Computed values

orthorhombic Pd-Bi compound Pd$_{3}$Bi(100) surface (Pmma), 7.0 Å thick film by HSE06 hybrid DFT -> calculated band gap E$_{g}$ 0.00 eV
orthorhombic tantalum niobium nitride Ta$_{3}$NbN$_{4}$(100) surface (Imm2), 5.9 Å thick film by r2SCAN meta-GGA -> calculated band gap E$_{g}$ 0.00 eV
rhombohedral Ba-Pd-Au compound Ba$_{4}$Pd$_{2}$Au (R$\bar{3}$m) by GGA-PBEsol -> calculated band gap E$_{g}$ 0.00 eV
Mg2ScPd2 (P-3m1), (0001) surface, 11.0 Å film by GGA-PBEsol -> calculated band gap E$_{g}$ 0.00 eV
tetragonal Al$_{2}$SSi(110) surface (I$\bar{4}$2d), 7.8 Å thick film by r2SCAN+D4 -> calculated band gap E$_{g}$ 0.97 eV
cubic Ti-W-Mn compound TiW$_{2}$Mn(110) surface (F$\bar{4}$3m), 4.3 Å thick film by HSE06 hybrid DFT -> calculated band gap E$_{g}$ 0.00 eV
L12-ordered Fe$_{3}$Pt(311) surface, 4.4 Å thick film by GGA-PBEsol -> calculated band gap E$_{g}$ 0.00 eV
tetragonal La-Ni-Ag compound La$_{2}$Ni$_{2}$Ag(101) surface (P4/mbm), 11.8 Å thick film by HISS -> calculated band gap E$_{g}$ 0.00 eV
Ca2VO4 (Pbam) by HSE06 hybrid DFT -> calculated band gap E$_{g}$ 3.17 eV
tetragonal Ti-Au-Al compound TiAuAl(110) surface (I4mm), 6.2 Å thick film by MGGAC -> calculated band gap E$_{g}$ 0.00 eV
rhombohedral Mo-Mn-Fe compound Mo$_{2}$Mn$_{3}$Fe (R$\bar{3}$m) by r2SCAN meta-GGA (remark: doubtful) -> calculated band gap E$_{g}$ 0.00 eV
CaPtAs (P-6m2), (11-20) surface, 6.3 Å film by HSE06 hybrid DFT -> calculated band gap E$_{g}$ 0.00 eV; vs observed: bulk CaPtAs (I41md): band gap = 0 eV (a metal, no gap)
Mn4AlC2As (P-6m2), (11-20) surface, 5.8 Å film by r2SCAN meta-GGA -> calculated band gap E$_{g}$ 0.00 eV
tetragonal yttrium iron palladium silicide YFePdSi$_{2}$(100) surface (I$\bar{4}$m2), 5.9 Å thick film by GGA-PBEsol (remark: doubtful) -> calculated band gap E$_{g}$ 0.00 eV
cubic La-Y-In-Ga compound LaYInGa(110) surface (F$\bar{4}$3m), 5.3 Å thick film by HSE06 hybrid DFT -> calculated band gap E$_{g}$ 0.00 eV
BiF3 (Pnma), (100) surface, 16.3 Å film by GGA-PBEsol -> calculated band gap E$_{g}$ 4.16 eV
cubic gold antimonide AuSb(110) surface (Fm$\bar{3}$m), 6.0 Å thick film by HSE06 hybrid DFT -> calculated band gap E$_{g}$ 0.00 eV
rhombohedral strontium calcium bismuth oxide SrCaBi$_{2}$O$_{6}$ (R3) by PBEsol+D3 -> calculated band gap E$_{g}$ 0.49 eV
rhombohedral rubidium scandium telluride RbScTe$_{2}$ (R$\bar{3}$m) by r2SCAN+D3(BJ)-ATM -> calculated band gap E$_{g}$ 1.14 eV
orthorhombic titanium molybdenum niobium telluride TiMo$_{2}$NbTe$_{8}$ (Pmm2) by r2SCAN+rVV10 -> calculated band gap E$_{g}$ 0.00 eV
CrIr2Pd (R-3m), (11-20) surface, 13.4 Å film by HSE06 hybrid DFT -> calculated band gap E$_{g}$ 0.00 eV
orthorhombic Ir-Ni-Pd compound IrNi$_{3}$Pd$_{2}$ (Amm2) by r2SCAN meta-GGA -> calculated band gap E$_{g}$ 0.00 eV
rhombohedral hafnium zirconium sulfide Hf$_{3}$ZrS$_{8}$ (R$\bar{3}$m) by TPSSh (remark: doubtful: the step to a band edge, which was taken from another method's bands, may not hold here) -> calculated band gap E$_{g}$ 1.59 eV
BPSe4 (I-4), (100) surface, 5.6 Å film by HSE06 hybrid DFT -> calculated band gap E$_{g}$ 2.21 eV
orthorhombic Sr-Au-Ag compound SrAuAg(110) surface (Pnma), 6.0 Å thick film by HISS -> calculated band gap E$_{g}$ 0.00 eV
cubic titanium osmium ruthenium silicide Ti$_{2}$OsRu$_{3}$Si$_{2}$ (Pn$\bar{3}$m) by M06-SX -> calculated band gap E$_{g}$ 1.02 eV
tetragonal iridium rhodium germanide IrRhGe$_{4}$(110) surface (I4$_{1}$/amd), 8.3 Å thick film by HSE06 hybrid DFT -> calculated band gap E$_{g}$ 0.00 eV
Nb3Cr (Fm-3m), (110) surface, 4.5 Å film by HSE06 hybrid DFT -> calculated band gap E$_{g}$ 0.00 eV
triclinic Al$_{2}$AsIn$_{2}$Sb$_{3}$ (P1) by HSE12s -> calculated band gap E$_{g}$ 0.81 eV
tetragonal Ni-In-Zn compound Ni$_{2}$InZn (I4/mmm) by EV93 -> calculated band gap E$_{g}$ 0.00 eV
monoclinic barium copper antimonide Ba$_{3}$Cu$_{4}$Sb$_{4}$ (C2/m) by HISS -> calculated band gap E$_{g}$ 0.00 eV
tetragonal Ag-Cu compound AgCu(110) surface (P4/mmm), 4.1 Å thick film by GGA-PBEsol -> calculated band gap E$_{g}$ 0.00 eV